compound & system & functional & remark & areal number density of film Hf to electrode Al contacts [per nm²] & minimum d(Hf–Al) across the interface (film Hf, electrode Al) [Å] & average Hf(film)–Al(electrode) bond length [Å] & areal number density of film Hf to electrode Co contacts [per nm²] & minimum d(Hf–Co) across the interface (film Hf, electrode Co) [Å] & average Hf(film)–Co(electrode) bond length [Å] \\
\hline
(001)-oriented polar orthorhombic HfO2 film (space group Pca2_1) between two short-circuited CoAl(110) electrodes & 8 cation planes thick, CsCl-type CoAl strained to fit the film, abrupt single-domain model, polarization counted from cubic fluorite, at the interface that the polarization points away from & r²SCAN+rVV10 & not checked against measurements; the electrode is strained by up to 7.3% & 16.6 & 2.92 & 3.24 & 10.2 & 3.14 & 3.23 \\